DFT results

rev-vdW-DF2 predicts that decomposition of adsorbed Mo(CH2CHCH2)3 to adsorbed Mo(CH2CHCH2)2 and adsorbed CH2CHCH2 on the Mo(110) surface has a Mo-C distance in the transition state (breaking bond) of 2.65 Å, a magnitude of the transition state's imaginary frequency (rigid slab) of 86 cm-1, a net Bader charge on the adsorbate in the transition state of -2.26 e and a zero-point correction to the forward barrier of -0.04 eV.